formula	space group	system	functional	remark	result
C1 Hf2 N4	P-3m1	-	r²SCAN	-	effective mass of electrons 0.90 m_0
Cs2 F6 Rb1 Rh1	R-3	-	PET-MAD-S 1.6 (machine-learned potential)	doubtful	compression modulus 39 GPa
Hf1 O6 Si1 Sn2	R3	-1% biaxial strain in the (0001) plane	HSE	-	calculated electronic band gap 2.76 eV
Ag1 Al4 Ni2 Rh1	P4/mmm	-	HISS+SOC	-	N(E) within ~0.2 eV of EF 0.294 states/eV per atom
Al2 As1 Cd4 N8 P1	Pm	-	mBJ	-	effective mass of electrons 0.30 m_0
WNi3	I4/mmm	-	MACE-MPA-0 (machine-learned potential)	-	Voigt–Reuss–Hill shear modulus 108.4 GPa; Young's modulus (Voigt–Reuss–Hill average) 284.6 GPa; C11 339.6 GPa; C12 213.4 GPa; C13 195.7 GPa; C33 395.9 GPa
Nb3 Ta2 Ti1	P4/mmm	-1.5% uniaxial strain along [110]	HSE	-	calculated electronic band gap 0.00 eV
Cs2 Mo1 O2 S2	C2/c	-	GGA-PBEsol	-	calculated electronic band gap 2.30 eV
Rb2LiIrBr6	P-3m1	-	PET-OMat-S (machine-learned potential)	-	lowest Γ-point phonon frequency excluding acoustic modes (imaginary reported as negative) 10.61 cm-1
Ba1 O3 Sb1	R-3	-	r²SCAN-L	-	volume 15.3 Å³ per atom
Sc1 Zn2	P-3m1	-	r²SCAN	-	a-axis lattice constant 4.536 Å; unit cell dimension c 5.638 Å; volumetric mass density 5.808 g/cm3; average nearest-neighbor distance 2.739 Å
Ir1 Mn1 P2 Sr1	I-4m2	-	GGA-PBEsol	-	N(E) within ~0.2 eV of EF 0.526 states/eV per atom; Voigt–Reuss–Hill shear modulus 55.96 GPa; Young's modulus (Voigt–Reuss–Hill average) 140.2 GPa; C11 235.5 GPa; C12 86.92 GPa; C13 61.22 GPa
Ta3PtN	Pm-3m	-	BEEF-vdW	-	compression modulus 253 GPa
laitakarite (Bi4Se3)	-	+1% biaxial strain in the (0001) plane	SevenNet-0+D3(BJ) (machine-learned potential)	-	strain-induced change in total energy 0.637 meV per atom; mean in-plane stress (negative in compression) 0.332 GPa
Cu2 Ga2 Se1 Te3	C2	-3.6% biaxial strain in the (001) plane, other dimensions held	HSE	-	average nearest-neighbor distance 2.441 Å; shortest bond length from Te to its first coordination sphere 2.517 Å; distance from Te to its farthest first-shell neighbor 2.596 Å
blue gold (AuIn2)	-	+1.5% uniaxial strain along [110]	SOGGA11	-	lowest Γ-point phonon frequency excluding acoustic modes (imaginary reported as negative) 117.6 cm-1
Nb2 S8 Sn1 Ti1	P-1	-	r²SCAN+D3(BJ)	doubtful: the cell and its end members may not have kept one structure	energy of mixing ΔE_mix (reference states: NbSnS4 and NbTiS4, both in space group C2/m) 33.18 meV per atom
Cd1 O6 Pb1 Sb2	R3	-	MACE-MPA-0 (machine-learned potential)	-	heat of formation -1.23 eV per atom
RbLi2Bi	Fm-3m	-	r²SCAN+D3(BJ)	-	volume 26.0 Å³ per atom
Ga1 Ni1 Ti1	P-62m	+1% biaxial strain in the (10-10) plane	vdW-DF-cx	-	N(E) within ~0.2 eV of EF 0.653 states/eV per atom
Mg4AlSn	P4/mmm	-	LDA	-	volume 24.4 Å³ per atom
O1 Pd1 Rb2 Se1	Imm2	-	GGA-PBEsol	without LO-TO splitting	maximum zone-center phonon frequency (no LO-TO splitting) 415 cm-1
C5N4	R3c	at 2 GPa	MACE-MPA-0+D3(BJ) (machine-learned potential)	-	lowest Γ-point phonon frequency excluding acoustic modes (imaginary reported as negative) -35.41 cm-1
Ag2 Ba1 Ca1 P2	P-3m1	-	PET-MAD-S 1.6 (machine-learned potential)	-	Voigt–Reuss–Hill shear modulus 35.14 GPa; Young's modulus (Voigt–Reuss–Hill average) 87.92 GPa; C11 128.3 GPa; C12 42.27 GPa; C13 32.12 GPa; C33 78.33 GPa